Computed values

When LiY₂MoO₆ (space group No. 14) is calculated with r2SCAN+U, the hole mass 10° off the bc-plane normal is 9.5 m_0, the mh* (∥ b) is 18 m_0 and the hole effective mass at 10° from the c axis is 32 m_0.
We ran r2SCAN+U shifted to the HSE06 gap on CoSn(BO3)2 (space group R-3) and found that its static refractive index n(0) is 1.83, its electronic dielectric constant is 3.34, its n at 589 nm is 1.85, its zero-frequency electronic birefringence Δn(0) is 0.083, its Δn(589 nm) is 0.088 and its Abbe value is 50.